diamond cubic silicon (space group Fd-3m, No. 227), S–Sb complex (S_Si–Sb_Si), charge 0, spin 1/2, about C3v symmetry, nucleus: Sb with 3 Si at 2.54 Å, part of the defect, 3.87 Å from the atom with the most spin by r²SCAN on HSE06 geometries (remark: the cell is far too small for this state) -> electric quadrupole coupling eQV_zz/h of the antimony-121 nucleus 233 MHz, Voronoi atomic spin population ρ 0.007 electrons